{"formula": "Ga2Al3PSb4", "sg": "R3m", "case": "shear strain of +3% between the [0001] and [11-20] directions", "xc": "r2SCAN+D4", "strain energy Es [meV per atom]": 2.425, "shearing stress (τ) [GPa]": 0.959}